Computed values

Task: estimate the G0W0 with the Wannier-Mott model (from r²SCAN) result for ordered Sn0.5Ge0.5S (Pmn21, orthorhombic) (remark: with the binding by the Wannier-Mott model).
Answer: G0W0-BSE energy of the first direct exciton 1.69 eV